| Formula | Space group | Theory | Remark | Result |
|---|---|---|---|---|
| Hg3HfTi2N6 | C2/m | LAK | doubtful: it includes the strain energy of another functional's geometry | formation energy -0.53 eV per atom |
| MgPt3O8 | R-3m | HSE06+D3(BJ) | - | shear modulus (Hill average) 48.78 GPa; Young's modulus (Hill average) 123.5 GPa; elastic constant C11 343.6 GPa; elastic constant C12 97.08 GPa; elastic constant C13 28.85 GPa; elastic constant C33 63.89 GPa |